{"formula": "clean (111) surface of platinum", "case": "one impact of a neutral 6.8 eV Xe atom, incident at 30° from the normal, on a line that passes 0.41 Å from Pt at the top and 0.81 Å from Pt 2.3 Å below the top, slab at 0 K, depths below the host's highest atom, negative above it", "xc": "r2SCAN molecular dynamics", "remark": "one trajectory, not a mean", "gain in potential energy (at 129.6 fs) [eV]": 2.31, "gain in potential energy (at 171.6 fs) [eV]": 2.36, "gain in potential energy (at 207.6 fs) [eV]": 2.95, "gain in potential energy (at 243.6 fs) [eV]": 2.88, "gain in potential energy (at 279.6 fs) [eV]": 2.53, "gain in potential energy (at 321.6 fs) [eV]": 2.01}
{"formula": "clean (100) surface of tungsten", "case": "one impact of a neutral 15 eV He atom, incidence: normal, impact parameters: 0.46 Å (first-layer W) and 1.80 Å (W, 1.5 Å deep), slab temperature: 0 K, depth origin: topmost host atom, positive downward", "xc": "r2SCAN molecular dynamics", "remark": "one trajectory, not a mean", "gain in potential energy (at 14.8 fs) [eV]": 1.17, "gain in potential energy (at 17.3 fs) [eV]": 0.68, "gain in potential energy (at 19.9 fs) [eV]": 0.38, "gain in potential energy (at 22.4 fs) [eV]": 0.23, "gain in potential energy (at 27.4 fs) [eV]": 0.17, "gain in potential energy (at 29.8 fs) [eV]": 0.20}